Calculated properties

With DFT-PBEsol, we obtain for Hf2Rh2Zn (P4/mbm) an average volume per atom of 17.1 A^3/atom.
Calculations on Fe3Si2 (R-3m) (-0.75% biaxial strain in the (0001) plane) with OFR2 yield an average volume per atom of 12.1 A^3/atom.
With hybrid DFT (HSE06), we obtain for GaAl3P2As2 (Amm2) (-2.4% biaxial strain in the (010) plane, other dimensions held) a theoretical VBM–CBM gap of 1.73 eV.
With DFT-PBEsol, we obtain for Ni5Ir (P4/mmm) a mean density of states in a window of roughly ±0.2 eV centred on EF of 1.696 states/eV per atom, a spin polarization near the Fermi level of -48.86 % and a maximum local spin moment of 0.628 Bohr magnetons.
Calculations on cobalt disilicide (C2/m) (on the lattice of CoGe2) with DFT-PBEsol yield a θD from the mean sound velocity of 467.7 K. Experiment gives unstrained CoSi2 (Fm-3m) a Debye temperature of 520 K (calorimetric, low-temperature specific heat).
Calculations on ZnInSbTe (R3m) (on the lattice of ZnInAsTe) with DFT (r2SCAN) yield a mean NN distance of 2.593 Å and a ⟨d⟩ from the Sb site to its 4 NNs of 2.648 Å.
With optB88-vdW, we obtain for YPt2Sn (P63/mmc) a mean density of states in a window of roughly ±0.2 eV centred on EF of 0.444 states/eV per atom.
Calculations on RaN2 (C2/c) with DFT-PBEsol yield a mean density of states in a window of roughly ±0.2 eV centred on EF of 0.563 states/eV per atom.
Calculations on GaAsAl4N2P4 (Cm) with DFT-PBEsol (remark: doubtful) yield a static dielectric constant of 14.4.
Calculations on lanthanum zirconate (C2/m) (+1.5% biaxial strain in the (001) plane) with DFT (r2SCAN) yield a theoretical VBM–CBM gap of 4.55 eV.
Calculations on Lu3Ga2Al2N7 (R3m) with PET-OMat-S (machine-learned potential) (remark: without LO-TO splitting) yield an ω_max(Γ) of 667 cm^-1.
Calculations on beta-tridymite silica (P63/mmc) (+2.4% shear strain between [1-100] and [0001]) with GLLB-SC yield a theoretical VBM–CBM gap of 10.17 eV. In experiments on unstrained SiO2 (amorphous, fused silica), the band gap is 9.0 eV (298 K).
Calculations on Zn3CuSe4 (P-43m) with DFT-PBEsol yield a lowest Γ-point phonon frequency excluding acoustic modes (imaginary reported as negative) of 65.90 cm^-1.
Calculations on Sc4SiGeS2 (Cmmm) with DFT (r2SCAN) yield a mass density of 3.700 g/cm³, a mean NN distance of 2.677 Å, a lattice parameter a of 7.603 Å, a unit-cell parameter b of 10.72 Å, a c of 3.796 Å and a ⟨d⟩ from the Sc site to its 6 NNs of 2.684 Å.
With r²SCAN+D3(BJ), we obtain for Cu3Al5 (C2/m) (at 16 GPa) a mean density of states in a window of roughly ±0.2 eV centred on EF of 0.298 states/eV per atom.
Calculations on Hf2MnTe4 (C2/m) with SevenNet-l3i5 (machine-learned potential) yield a lowest Γ-point phonon frequency excluding acoustic modes (imaginary reported as negative) of 44.62 cm^-1.
Calculations on HfWV2C4 (C2/m) with PET-OMat-S (machine-learned potential) yield a polycrystalline shear modulus in the Voigt-Reuss-Hill approximation of 166.0 GPa, an isotropic Young's modulus in the Voigt–Reuss–Hill (VRH) scheme of 411.3 GPa, a Poisson's ratio (Hill) of 0.239, a longitudinal wave speed cL in a polycrystal of 6.827 km s⁻¹, a polycrystalline transverse sound velocity of 3.999 km s⁻¹ and a θD from the mean sound velocity of 607.8 K.
Calculations on Sr2GeS3 (C2/c) with rSCAN (remark: doubtful: it includes the strain energy of another functional's geometry) yield a formation energy per atom of -1.66 eV atom⁻¹.
With HLE17, we obtain for an atomically thin sheet of Ge2SeTe (+1.5% biaxial strain in its plane) a theoretical VBM–CBM gap of 1.16 eV.
With DFT (r2SCAN), we obtain for Ni5In2 (Cccm) a theoretical VBM–CBM gap of 0.00 eV.
Calculations on MgRhCo2C (P4/mmm) with DFT-PBEsol (remark: without LO-TO splitting) yield an ω_max(Γ) of 590 cm^-1.
With DFT (r2SCAN), we obtain for Co3Si (P63/mmc) (+3% uniaxial strain along [0001], other dimensions held) a mean density of states in a window of roughly ±0.2 eV centred on EF of 0.943 states/eV per atom, an E_strain of 14.24 meV per atom and a σ_uniaxial (tensile > 0) of 14.31 GPa.
Calculations on Lu6In2N (Fm-3m) with DFT-PBEsol yield a mass density of 10.63 g/cm³, a mean NN distance of 2.518 Å, a lattice parameter a of 9.314 Å and a mean distance between the Lu site and its first-shell neighbors of 2.296 Å.
With rVV10, we obtain for C4H6N4O4 (R-3) (remark: without LO-TO splitting) an ω_max(Γ) of 3407 cm^-1.